First-principles data

Crystal, Space group, Method, Result
monoclinic BeB2CN4, "Cm, No. 8", rev-vdW-DF2, average volume per atom 9 A^3/atom
orthorhombic Ag2PdO3, "Imma, No. 74", r2SCAN meta-GGA, ρ_calc 6.07 g/cm3; E_hull (compound itself excluded from the hull) 226 meV atom⁻¹; energy of cohesion 3.17 eV per atom